[r2SCAN+rVV10] α-quartz SiO2(0001) with 9.7 F per nm², etch step (*O)SiF3 + Cl2(g) → *OCl + SiClF3(g) (Cl2 breaking the last Si-O back bond; once the site has reacted with 1 HF), 1.44 nm² cell: ZPE correction to Ea (from the adsorbed state) = -0.01 eV, zero-point correction to the apparent activation barrier, measured from the separated reactants = 0.01 eV, zero-point vibrational energy correction to the adsorption energy before reaction = 0.02 eV, zero-point correction to ΔEr, non-interacting reactants to non-interacting products = -0.02 eV